First-principles data

compound; symmetry; system; theory; remark; result
gas-phase reaction BH3 + H2O → BH2(OH) + H2; -; -; CCSD(T)//PBE0-D3(BJ); "not checked against measurements; the barrier from the reactants' complex may be much higher"; single-step enthalpy of the transition state relative to separated reactants at 298 K 43.8 kJ mol⁻¹
the gas-phase protolysis IrCp(CO)2 + HCOOH → Ir(HCOO)(CO)2 + CpH; -; -; ωB97M-V//ωB97X-D3(BJ); "this method missed its lab check on activation energies; part of the path wasn't followed, so the barrier may be higher"; ΔH‡(298 K) relative to separated reactants on the singlet surface 98.2 kJ mol⁻¹
monoclinic IGZO; P2/m; Ga-site Hg, Ga and Zn ordered in rows, charge 0, spin 1/2, about Cs symmetry; DD-PBE0 on HSE06 geometries; -; "net unpaired spin on all gallium atoms combined -0.01 electrons; net unpaired spin on all mercury atoms combined 0.19 electrons; net unpaired spin on all indium atoms combined 0.00 electrons; net unpaired spin on all oxygen atoms combined 0.81 electrons; net unpaired spin on all zinc atoms combined 0.00 electrons"
head-to-tail 90° domain wall on the (011) plane in Pca21 HfO2; -; a twin that exchanges b and c, by the operation (a,c,-b); LDA on r2SCAN+rVV10 geometries; not checked against measurements; "DW energy 617 mJ/m²; domain-wall migration barrier for a one-step shift of the whole wall, with O staying in its cation tetrahedron 136.2 mJ/m²"
amorphous indium zinc oxide with an atomic In:Zn ratio of 5:1; -; "O atom (bonded to 4 In; 3.48 Å from the defect) at an O vacancy (charge 0; the missing O was bonded to 4 In; nearest metals In at 1.8 Å, In at 2.0 Å, In at 2.8 Å, In at 2.8 Å and In at 3.7 Å)"; r2SCAN; "not checked against measurements; a learned potential made the glass; the structure isn't a minimum in HSE06; it may ionize in a larger cell; includes a lasting rearrangement of the glass; with the core hole its sign may differ"; "initial-state ΔBE(O 1s) vs. the O mean in the defect-free film -0.59 eV; initial-state O 1s core-level shift (CLS) from the same atom's binding energy in the pristine structure -0.46 eV"
monoclinic zirconia; -; Zr-site Li, in its lowest form at each charge; HSE06; "a charge isn't stable at this strain; not checked against measurements"; ε(-1/-3) − E_VBM at +2% biaxial (001) strain 1.611 eV
gas-phase reaction CaH2 → CaH + H; -; -; r2SCAN-D4//PBE0-D3(BJ); not checked against measurements; bond dissociation enthalpy (BDE) at 298 K 246.8 kJ mol⁻¹
CH2NC(CH3)NC/Ru(10-15); -; -; rev-vdW-DF2; -; "d(C_ads–Ru_surf), shortest 2.08 Å; d(N_ads–Ru_surf), shortest 2.03 Å; d_max(C-N) within the adsorbate 1.42 Å; d_C–C of the adsorbed species 1.49 Å"
Al0.75Sc0.25N in the zinc blende structure with magnesium occupying 6.25% of the cation sites and compensating vacancies at 2.08% of the nitrogen sites; -; stress-free, one quasi-random Al33Sc12Mg3N47 cell; r2SCAN+rVV10; -; "mean Bader charge on Al atoms 2.48 e; mean Bader charge on Sc atoms 1.85 e; mean Bader charge on Mg atoms 1.64 e; mean Bader charge on N atoms -2.32 e"
first intermediate in the aqueous cleavage of the Si-O bond of SiF3-OSi(OH)3 (a cluster model of SiO2) by water (helped by ethylenediamine); -; "3 further explicit waters, etchant at 1 mol/L, associative path; at this point: adduct"; B3LYP-D4/C-PCM; -; r(Si–O_leaving) 1.623 Å
Si-Ge bond breaking by H2O, with assistance from H3PO4, in the water-solvated SiH2(GeH3)-GeH3 cluster model of SiGe; -; 3 further explicit waters, etchant at 1 mol/L, direct path with no adduct; PBE0-D3(BJ)/SMD//B3LYP-D4; "this method missed its lab check; ωB97M-V's barriers for Ge and SiGe are far above those from measured etch rates"; "Gibbs free energy of activation ΔG‡ at 25 °C for the greatest climb from the reactants or any previously reached minimum 134.4 kJ mol⁻¹; base-10 logarithm of the per-bond Eyring rate in s⁻¹ at 25 °C and an etchant concentration of 1 mol L⁻¹ -10.8"
5-layer stack of MoS2 in AbA BcB CbC BcB AbA stacking; -; sites lettered from the bottom, anions in capitals; LDA; not checked against measurements; "lattice constant (fixed at the monolayer value) 3.120 Å; electrostatic potential jump from the vacuum below to the vacuum above 0.0 mV; OOP 2D polarization (positive when pointing up) 0.000 pC/m"